- SiCH₃ on Ru(0001): rev-vdW-DF2 net Bader charge on the adsorbate 0.54 e, work function change on adsorption (one adsorbate per 1.02 nm²) -0.49 eV, highest harmonic wavenumber of the adsorbate 3030 cm-1
- clean p(2×2) Si(100) with tilted (buckled) surface dimers and adsorbed SiH₃, molecular adsorbate, areal density 0.85 nm⁻²: r²SCAN+rVV10 (remark: at best metastable, as a reacted form is lower in r2SCAN+rVV10; some Bader basins are ill defined) net Bader charge on the adsorbate 0.10 e
- HCl on anatase TiO₂(101) fluorinated to 5.2 nm⁻² terminal F plus 5.2 nm⁻² bridging F, molecular adsorbate, areal density 0.86 nm⁻²: r²SCAN+rVV10 net Bader charge on the adsorbate 0.02 e, vacuum level shift on adsorption 0.09 eV
- cyclo[CCCH(O)CHCHCH] adsorbed on Mo(110): rev-vdW-DF2 net Bader charge on the adsorbate -2.03 e, work function change on adsorption (one adsorbate per 1.12 nm²) -0.62 eV, highest harmonic wavenumber of the adsorbate 3070 cm-1
- H2 adsorbed on bare W(110), coverage 0.88 per nm², intact: r²SCAN+rVV10 (remark: partly dissociated, with a bond stretched by over 18%; at best metastable, as a reacted form is lower in r2SCAN+rVV10) net Bader charge on the adsorbate -0.19 e, work function change on adsorption -0.17 eV
- OH adsorbed on α-cristobalite SiO2(101) with 4.9 F per nm², coverage 0.61 per nm², intact: r²SCAN+rVV10 net Bader charge on the adsorbate -0.02 e, vacuum level shift on adsorption -0.24 eV, magnitude of the adsorbate's Hirshfeld spin moment 0.94 μB
- RhCl(ads) on O-precovered Rh(111) with an O areal density of 7.9 × 10^14 cm⁻², surface cell area 1.01 nm²: rev-vdW-DF2 (remark: the layer rearranges into a higher form than its reference, and a lower one may exist; the search may have missed a lower arrangement of the layer) net Bader charge on the adsorbate 0.13 e, work function change on adsorption -0.42 eV, highest harmonic wavenumber of the adsorbate 276 cm-1
- benzotriazole adsorbed on hydroxylated monoclinic HfO2(-111), with 2.3 terminal OH and 2.3 bridging OH per nm², molecular adsorbate, areal density 0.76 nm⁻²: r²SCAN+rVV10 net Bader charge on the adsorbate 0.01 e, vacuum level shift on adsorption -0.78 eV
- BHN(C(CH3)(NCH3))(CH3) adsorbed on Co(0001): rev-vdW-DF2 net Bader charge on the adsorbate -0.58 e, work function change on adsorption (one adsorbate per 0.85 nm²) -1.40 eV, highest harmonic wavenumber of the adsorbate 3028 cm-1
- CH₂CC adsorbed on the Ni/Si termination of NiSi(111): rev-vdW-DF2 net Bader charge on the adsorbate -2.50 e, work function change on adsorption (one adsorbate per 1.16 nm²) -0.22 eV, highest harmonic wavenumber of the adsorbate 3011 cm-1
- CH₃CH₂C(O)CHCHCHCH on Ir(111): rev-vdW-DF2 net Bader charge on the adsorbate -0.49 e, work function change on adsorption (one adsorbate per 1.03 nm²) -1.34 eV, highest harmonic wavenumber of the adsorbate 3032 cm-1
- adsorbed SiH₂I₂ on an isolated S-deficient MoS₂ monolayer, one out of every 16 upper-face S atoms being absent, molecular adsorbate, areal density 0.72 nm⁻²: r²SCAN+rVV10 net Bader charge on the adsorbate 0.03 e, vacuum level shift on adsorption -0.13 eV
- SiHCl₃ adsorbate on β-phase Si₃N₄(0001) with 6.0 F and 6.0 NH per nm², molecular adsorbate, areal density 0.67 nm⁻²: r²SCAN+rVV10 net Bader charge on the adsorbate 0.02 e, vacuum level shift on adsorption 0.22 eV
- disilazane adsorbed on bare Cu(111), molecular adsorbate, areal density 1.14 nm⁻²: r²SCAN+rVV10 net Bader charge on the adsorbate -0.15 e, work function change on adsorption -0.82 eV
- SiH₄ on Pt(111) precovered with 0.25 ML O in fcc sites, (2×2) cell, molecular adsorbate, areal density 0.94 nm⁻²: r²SCAN+rVV10 (remark: at best metastable, as a reacted form is lower in r2SCAN+rVV10) net Bader charge on the adsorbate 0.01 e, work function change on adsorption -0.12 eV
- CH₃N(C)CH₂CNCH₂ on Ni(111): rev-vdW-DF2 net Bader charge on the adsorbate -0.76 e, work function change on adsorption (one adsorbate per 0.85 nm²) -1.63 eV, highest harmonic wavenumber of the adsorbate 3046 cm-1
- GaCl3 adsorbed on hydroxylated α-Al2O3(0001), with 15.3 bridging OH per nm², coverage 0.73 per nm², intact: r²SCAN+rVV10 net Bader charge on the adsorbate -0.11 e, vacuum level shift on adsorption 1.14 eV
- MoO(NH) adsorbed on Mo/N-terminated β-Mo2N(001): rev-vdW-DF2 net Bader charge on the adsorbate -0.88 e, work function change on adsorption (one adsorbate per 1.08 nm²) 0.09 eV, highest harmonic wavenumber of the adsorbate 3427 cm-1
- AlMe3 adsorbed on GaAs(100)-(2×2), ending in As-S pairs, coverage 0.78 per nm², intact: r²SCAN+rVV10 (remark: at best metastable, as a reacted form is lower in r2SCAN+rVV10) net Bader charge on the adsorbate -0.01 e, vacuum level shift on adsorption 0.21 eV
- InCp adsorbed on fluorinated bixbyite In2O3(111), with 10.1 F per nm², molecular adsorbate, areal density 0.56 nm⁻²: r²SCAN+rVV10 (remark: one of several forms of this termination; a bond of the surface opens) net Bader charge on the adsorbate 0.85 e, vacuum level shift on adsorption -0.46 eV
- Al(CH₃)₃ adsorbed on the CO-precovered (8.5 nm⁻²), Al/Ni-terminated NiAl(110) surface, surface cell area 0.94 nm²: rev-vdW-DF2 (remark: it may split as it lands) net Bader charge on the adsorbate 0.07 e, work function change on adsorption 0.23 eV, highest harmonic wavenumber of the adsorbate 3011 cm-1
- H2O adsorbed on Ge(100)-(2×1), with one SH and one H on each dimer, and every SH on the same side of the row, coverage 0.78 per nm², intact: r²SCAN+rVV10 net Bader charge on the adsorbate -0.03 e, vacuum level shift on adsorption -0.15 eV
- SiCl₄ on θ-TaN(0001) carrying a complete NH overlayer in the lattice sites of the next N layer, molecular adsorbate, areal density 1.12 nm⁻²: r²SCAN+rVV10 (remark: an idealized termination) net Bader charge on the adsorbate -0.01 e, work function change on adsorption 0.01 eV
- F/C54-TiSi₂(111) (Si-terminated, 17.6 preadsorbed Si/nm²), surface cell area 1.36 nm²: rev-vdW-DF2 (remark: the surface itself rearranges; the layer rearranges into a lower form than its reference; the layer has a lower arrangement that the search missed; the search may have missed a lower arrangement of the layer) net Bader charge on the adsorbate -0.87 e, work function change on adsorption 0.22 eV, highest harmonic wavenumber of the adsorbate 612 cm-1